With harmonic transition-state theory on RPBE//rev-vdW-DF2, we obtain for the reaction Mo(CO)6* → Mo(CO)5* + CO* on Si-terminated hexagonal MoSi2(10-11) (remark: the surface itself rearranges) a log10 kb (s⁻¹ per site, unit coverages) at 300 °C of 5.4.
Calculations on the transition state for Al(CH3)3 + Si(NH2)4 → Al(NHSi(NH2)3)(CH3)2 + CH4 in the gas phase (singlet path; second reactant: a molecular model of an amino group; surface modeled: silicon nitride) with ωB97X-D3(BJ) yield an imaginary frequency ν‡ (absolute value) of 1520 cm-1, a d(Al–H) of the additional bond between the reactants of 1.77 Å, an Al-H MBO (additional reactant–reactant bond) of 0.20 and a Hirshfeld group charge Q of the atoms originating from the first reactant of -0.03 e.
Calculations on the Fe_Ga defect in Al7 Ga1 N8 (#8) (alloy with ordered site occupancies) with r2SCAN with HSE06 band edges (remark: this method missed its lab check) yield a lowest stable net charge of -1 e.
Calculations on the gas-phase ion-pair formation e⁻ + SbH2(SiMe3) → SbH2⁻ + SiMe3⁺ + e⁻ with PBE0-D3(BJ)//ωB97X-D3(BJ) (remark: not checked against measurements) yield a reaction threshold energy from thermochemistry at 0 K of 7.52 eV.
With r2SCAN+rVV10, we obtain for AlN(0001) with NH2 on three of every four top Al atoms and NH3 on the fourth, with adsorbed ClF3 (associative (non-dissociative) adsorption at 1.00 nm⁻²) (remark: the slab has an unscreened polarization field; at best metastable, as a reacted form is lower in r2SCAN+rVV10) a shortest adsorbate–surface Cl–N distance of 2.30 Å, a shortest H···F hydrogen-bond distance (surface N-H donor) of 1.90 Å and a largest change in Cl–F bond distance upon adsorption of 0.112 Å.
With r2SCAN ΔSCF on r2SCAN+rVV10 geometries, we obtain for a surface Ti atom (bonded to 5 N and H, and to C of the adsorbate; 0.1 Å below the adsorbate-free surface's top heavy atom) beside intact adsorbed GaEt3 on bare (100) face of TiN (θ = 0.86 nm⁻²) (remark: its lab check passed, but had no case like this) a Ti 2p3/2 relative binding energy (substrate line set to zero) of 0.08 eV, a Ti 2p3/2 initial-state shift vs. the substrate line of 0.18 eV and a final-state component of the Ti 2p3/2 CLS (referenced to the substrate line) of -0.10 eV.
Calculations on an O atom (in C6H5CoO; bonded to C, and to W of the surface) of the adsorbed product of the step CoCp(CO)2 → Co(C5H5)(CO)* + CO* on adsorbate-free W (110) facet (θ = 0.88 nm⁻²) with r2SCAN+rVV10 (remark: the product may have lower forms) yield an internuclear distance of the oxygen-carbon bond of 1.32 Å, an oxygen–tungsten bond distance to the surface of 2.07 Å and a Δz above the uppermost heavy atom of the adsorbate-free surface of 2.1 Å.
Calculations on single rhenium atom on free-standing graphene with a divacancy whose 4 rim carbons each carry one H with RPBE on r2SCAN+rVV10 geometries (remark: not checked against measurements; a trap on the path costs more to leave; the highest hop lies on one face, not in the crossing; assumes that the spin changes freely; leaving the opening costs more) yield an activation energy for penetration of the sheet from the site where it lands of 0.52 eV.
With scalar-relativistic r2SCAN, we obtain for an isolated pair of neutral Cs and Re atoms (lowest electronic state found, spin-unrestricted) an expectation value of the S² operator with the atoms 1.5 Å apart of 2.01, an expectation value of the S² operator with the atoms 1.6 Å apart of 2.01, an expectation value of the S² operator with the atoms 1.8 Å apart of 1.01, an expectation value of the S² operator with the atoms 2 Å apart of 1.01, an expectation value of the S² operator with the atoms 2.2 Å apart of 6.05 and an expectation value of the S² operator with the atoms 2.4 Å apart of 6.08.
With DFT-r2SCAN, we obtain for a Zn atom (bonded to 4 O; 3.43 Å from the defect) at interstitial H (charge -1; as H on metal; nearest metals Zn at 1.7 Å, In at 1.9 Å, Zn at 2.5 Å, Ga at 3.0 Å and In at 3.1 Å) in amorphous indium gallium zinc oxide with an atomic ratio of In:Ga:Zn = 3:1:1 (remark: such values missed their lab check; a learned potential made the glass; usually not the lowest form at this charge) a QCC C_Q for Zn-67 of -23.1 MHz and an EFG asymmetry parameter η of 0.72.
With transition-state theory on r2SCAN+rVV10, we obtain for a single Ir adatom at a B step (with a triangular microfacet), with Sn in every second site of its edge, of Ir(111) (remark: this method missed its lab check on barriers; the search for paths was incomplete; the adatom is metastable, as it's lower once it enters or rearranges the surface; a saddle lies slightly off the traced path; the added element's arrangement is assumed) a jump rate per path over the step edge to the lower terrace at 25 °C of 0.00030 s⁻¹, a jump rate per path over the step edge to the lower terrace at 100 °C of 0.43 s⁻¹, a jump rate per path over the step edge to the lower terrace at 250 °C of 1700 s⁻¹ and a jump rate per path over the step edge to the lower terrace at 400 °C of 170000 s⁻¹.
Calculations on MoO2Br2 adsorbed on a full inhibitor layer of acetylacetone (enol) (bound by Hacac → C5H7O2* + ½ H2; 3.3 per nm²) on bare Mo(110) (1.54 nm² cell) with transition-state theory on optB88-vdW//r2SCAN+rVV10 (remark: not checked against measurements; it binds more strongly between the inhibitors; rates may be too high at low temperature; the adsorbed precursor is ionized, so this holds only at about one per cell; with estimated vibrations) yield an Arrhenius activation energy of molecular desorption at 400 °C of 0.73 eV, a base-10 logarithm of the rate constant for desorption of the intact molecule in s⁻¹ at 250 °C of 9.9, a base-10 logarithm of the rate constant for desorption of the intact molecule in s⁻¹ at 400 °C of 11.5 and a base-10 logarithm of the rate constant for desorption of the intact molecule in s⁻¹ at 550 °C of 12.5.
With PW6B95-D3(BJ)//ωB97X-D3(BJ), we obtain for an intermediate complex in the ligand exchange RhCl(PF3)2 + AlI3 → RhI(PF3)2 + AlClI2 in the gas phase (singlet state, after bond formation but before bond cleavage) (remark: not checked against measurements) a H_rel (298 K, separated reactants as zero) of -211.9 kJ/mol.
With PBE0-D3(BJ) on r2SCAN+rVV10 geometries, we obtain for the reaction Si-O + HF → Si-F + H-O of one molecule with one Si-O bond in organosilicate glass (SiCOH) with two methyl groups to three Si (modelled as Si27C18O45H54) (at one 1.64 Å bond picked for a low product, with the attacked Si bonded to 3 O and 1 C, and the leaving O to 2 Si at an angle of 134° to the bond) (remark: barely checked against measurements; the glass is a bond-switching model; probably about 0.2 eV too low, to judge by coupled cluster on molecules) a saddle-point energy (isolated molecule + pristine glass taken as zero) of 0.89 eV and an activation energy relative to the molecule's lowest-energy state next to the bond of 1.21 eV.
With rev-vdW-DF2, we obtain for CH3CO adsorbed on CH3C-precovered Rh(111) with 6.0 CH3C per nm² (A = 1.01 nm²) a Bader charge on the adsorbate (net) of -0.29 e, a ΔWF on adsorption of -0.11 eV and an ω_max of the adsorbate (harmonic) of 3033 cm-1.
With r2SCAN+SOC + Boltzmann transport with a constant mean free path, we obtain for Ba5 Sn3 (#140) (r²SCAN geometry) (remark: the same calculation in r2SCAN missed its lab check; its Fermi surface is small, so slight doping could change this greatly; so anisotropic that a polycrystal's value can lie far from the mean) a low-field ordinary Hall constant at 295 K for a field applied along the a direction (positive if hole-like) of -123 ×10⁻¹⁰ m³/C, a weak-field ordinary Hall constant at 295 K for a c-axis field (positive if hole-like) of 175 ×10⁻¹⁰ m³/C and a low-field ordinary Hall constant at 295 K, averaged over field directions (positive if hole-like) of -23.9 ×10⁻¹⁰ m³/C.
With RPBE + a Boltzmann size-effect model, we obtain for YAu2Si2 (I4/mmm) (averaged over orientations, single crystal with fully diffuse surfaces) (remark: not checked against measurements; its bulk resistivity comes from a calculation that missed its lab check) a 295 K resistivity of a 5 nm-thick film of 35.5 micro-ohm cm, a 295 K resistivity of a 10 nm-thick film of 27.4 micro-ohm cm, a 295 K resistivity of a 20 nm-thick film of 23.1 micro-ohm cm and a 295 K resistivity of a 50 nm-thick film of 20.5 micro-ohm cm.
With r2SCAN+rVV10, we obtain for one K atom on free-standing graphene bearing a double vacancy with 4 rim substitutions alternating between N and O (remark: this method missed its lab check; the top is a crossing of two electronic states) a transition-state energy relative to the isolated atom, for passage through the sheet of 1.42 eV, an energy relative to bulk K at the transition state for passing through of 2.34 eV and a saddle-point energy for permeation through the sheet, relative to an adatom on the pristine sheet of 2.88 eV.
Calculations on an O atom (neighbours In at 2.15 Å (which has 5 O), In at 2.19 Å (5 O), In at 2.23 Å (5 O), In at 2.62 Å (5 O); 1.94 Å from the defect) at an O vacancy (charge 0; the missing O was bonded to 4 In; nearest metals In at 2.0 Å, In at 2.1 Å, In at 2.3 Å, In at 2.4 Å and In at 3.5 Å) in amorphous In-Zn oxide (In:Zn = 5:1) with DFT-r2SCAN (remark: such values missed their lab check; a learned potential made the glass; it may ionize in a larger cell) yield a C_Q (e²qQ/h) of ¹⁷O of -4.12 MHz and an EFG asymmetry parameter η of 0.79.
Calculations on the Hf adatom on the Si-terminated C49 HfSi2(021) surface (surface reconstruction not considered) with DFT-r2SCAN (remark: not checked against measurements; a lower path may exist; uses lower magnetic states in which it wasn't relaxed; another, rearranged cut of this plane is lower; this ideal face wouldn't be stable in equilibrium) yield a Vineyard attempt frequency along [100] of 12 THz and a ν_imag at the saddle point (magnitude), along [100] of 1.8 THz.
Calculations on a free-standing 1.17 nm thick (001) film of Si2 W1 (#139) (9 atomic layers, Si termination top and bottom, bulk-truncated d12(Si–W) = 1.29 Å) with DFT-r2SCAN yield a density of states at the Fermi level of 0.296 states/(eV atom).
Calculations on one Bi atom on a free-standing octahedral (1T) PtS2 monolayer missing one S atom from the upper face and a nearest S atom from the lower face (adsorbed state, 46-atom supercell of the sheet) with r2SCAN+rVV10 yield an E_HOMO vs. vacuum level on the side with the atom of -5.89 eV and a lowest unoccupied eigenvalue aligned to the electrostatic vacuum potential on the atom's side of -5.49 eV.
Calculations on a stack of orthorhombic Hf0.5Zr0.5O2 between TiN(111) electrodes with 5.6 more O per nm² (interface 1) with DFT-HSE06 (remark: one small model of the interface; run without spin; this method failed its lab check) yield an electron injection barrier from the gate Fermi level into the oxide conduction band of 0.32 eV.
With HISS, we obtain for interstitial O in amorphous In-Zn oxide (In:Zn = 1:3) (at a site where it rests at charge 0 as a peroxide ion, with O bonded to Zn at 1.98 Å, In at 2.13 Å, and O bonded to Zn at 1.95 Å, Zn at 2.16 Å, Zn at 2.19 Å) (remark: a learned potential made the glass; not checked against measurements, and a related check on crystals missed; one site in one model) a transition level ε(0/-2) measured down from the CBM of 1.14 eV and a transition level ε(0/-2) measured from the VBM of 1.82 eV.
With r2SCAN with a full core hole, we obtain for an O atom (neighbours Ga at 1.87 Å (which has 4 O), Ga at 2.04 Å (4 O), In at 2.16 Å (4 O); 1.81 Å from the defect) at an O vacancy (charge +2; the missing O was bonded to 3 In and 1 Ga; nearest metals Ga at 2.1 Å, In at 2.3 Å, In at 2.6 Å, In at 2.6 Å and Ga at 3.3 Å) in amorphous InGaZnO4 with a low mass density of 5.53 g cm⁻³ (broadened by 1 eV, energy scale aligned to the experimental peak of ZnO) (remark: not checked against measurements; a learned potential made the glass; includes a lasting rearrangement of the glass) an oxygen K-edge photoabsorption cross section at peak 1 of 3 of 1.50 Mb, an O K-edge absorption cross section at the 2nd of 3 peaks of 0.80 Mb and an O K-edge XANES peak cross-section (peak 3 of 3) of 0.45 Mb.
Calculations on the reaction MoCl5* + SiH3* → MoCl4* + SiH3Cl* on Si-terminated Mo3Si(110) with optB88-vdW//rev-vdW-DF2 (remark: this method puts whole depositions too far uphill) yield a ΔrE for separately adsorbed species of -0.58 eV.
Calculations on Mg at the (10-12)[1-210] symmetric tilt grain boundary of hcp Ru (on the Ru site under the strongest compression, 1 solute/0.69 nm²) with DFT-r2SCAN (remark: this method missed its lab check) yield a segregation energy relative to a substitutional site in bulk Ru (negative = favorable segregation) of -0.29 eV.
Calculations on the Na_Al defect in Al1 Sb1 (#216) with r2SCAN+rVV10 (remark: this charge state isn't settled) yield a shortest Na–Sb bond length, q = 0 of 2.93 Å and a Δr(Na) from the lattice site, q = 0 of 1.11 Å.
Calculations on Hf0.5Zr0.5O2:Cd (Pca2₁, 3.12% cation-site substitution, 1.56% of O sites vacant for charge balance) (zero external stress, one Zr16Hf15CdO63 SQS supercell, one domain, index 1 for the long axis and 3 for the polar axis, pointing along P relative to fluorite) with DFT (LDA) (remark: not checked against measurements) yield a C11 of 398 GPa, a C22 of 387 GPa, a C33 of 382 GPa, a C23 of 135 GPa, a C13 of 135 GPa and a C12 of 165 GPa.
Calculations on the gas-phase dissociative ionization e⁻ + RhCp(CO) → RhCp + CO⁺ + 2 e⁻ with CCSD(T)//ωB97X-D3(BJ) (remark: not checked against measurements; some of this molecule's thresholds have a large triples correction; a ground state's spin is unsure) yield a reaction threshold energy from thermochemistry at 0 K of 16.05 eV.
With r2SCAN+rVV10, we obtain for the reaction Al* + 3 F* + PEt3(g) → Al vacancy + AlF3(PEt3)(g) at a top Al atom (originally bonded to 3 O and 3 F) on fluorinated α-Al2O3(0001), with 15.3 F per nm² (1.37 nm² cell) (remark: not checked against measurements) an overall reaction energy, normalised to the number of atoms removed of 3.06 eV.
Calculations on the gas-phase dissociative electron attachment e⁻ + Si(vinyl)3 → Si(vinyl)2⁻ + C2H3 with r2SCAN-D4//ωB97X-D3(BJ) (remark: not checked against measurements) yield a reaction threshold energy from thermochemistry at 0 K of 1.85 eV.